{"compound": "amorphous SiO2 bearing F, in a rearranged configuration", "system": "one impact of a neutral 25 eV Kr atom, impacting along the normal, with in-plane distances of 0.56 Å from F (1.4 Å below the surface top) and 0.92 Å from Si (2.3 Å below the surface top), at 0 K", "method": "r²SCAN molecular dynamics", "remark": "not checked against measurements; the slab is thin for this impact; one trajectory, not a mean; a learned potential made the glass", "exit angle of the reflected Kr (from the normal) [degrees]": 21, "scattering angle of the reflected Kr (from its incident direction) [degrees]": 159}